Computed values

crystal & case & functional & remark & Fermi-level-independent charge state within the band gap of Si [e] \\
\hline
interstitial H atom near the interface of a HfSiO₄ layer on Si(001) & 0.2 Å into the amorphous HfSiO4 from interface 1, the upper (001) face of Si against HfSiO4, bonded to 1 Hf + 1 Si at charge +1, bonded to 1 Si at charge -1 & HSE06 & one site in one model; shallow levels aren't counted; includes a wider rearrangement of the stack & 1 \\